r²SCAN gives Ag2SbAsS4 in Imma a calculated band gap with spin-orbit coupling of 0.00 eV. r²SCAN predicts that RbH2PO4·H2O in P21/c has a calculated band gap of 6.03 eV. r²SCAN gives KRaY(BO3)2 in R3m a mean Bader charge (K) of 0.85 e, a mean Bader charge (Ra) of 1.66 e, a mean Bader charge (Y) of 2.28 e, a mean Bader charge (B) of 2.40 e and a mean Bader charge (O) of -1.60 e. r2SCAN+rVV10 predicts that trigonal Ba2SeICl in P3m1 has a volume of 39.1 Å³ per atom.